First-principles data

With r²SCAN+rVV10, we obtain for a surface Cu atom (bonded to 9 Cu, and to C of the adsorbate; level with the adsorbate-free surface's top heavy atom; one of 3 alike) beside reacted W(CO)6 (split into C5O5W (on Cu) and CO (on Cu)) on adsorbate-free Cu(111) (coverage 1.14 per nm²) (remark: other products may be lower) a minimum bond distance r<sub>min</sub>(Cu–Cu) of 2.49 Å, a longest Cu–Cu bond of 2.55 Å and a Cu–C bond length to the adsorbate of 2.03 Å.